r²SCAN+rVV10 predicts that La3TaO7(110) on top of AgCuS(100) has a work of separation of 1.03 J/m², a shortest distance across of 1.83 Å and an interface dipole of -2.04 eV.
r²SCAN+rVV10 predicts that BiO2(100) on top of GaP(110) has a work of separation of 0.83 J/m², a shortest distance across of 1.82 Å and an interface dipole of -0.65 eV.
r²SCAN+rVV10 predicts that LaN(100) on top of CaP(10-10) has a work of separation of 0.96 J/m², a shortest distance across of 2.61 Å and an interface dipole of -0.59 eV.
r²SCAN+rVV10 gives Ca-terminated orthorhombic perovskite-structured CaTiO3(010) with an Ag(111) overlayer (remark: this method failed a lab check: a work of adhesion's change between two substrates) a work of separation of 0.72 J/m², a work of adhesion (at most twice the metal's surface energy) of 0.72 J/m² and a contact angle of 115 degrees.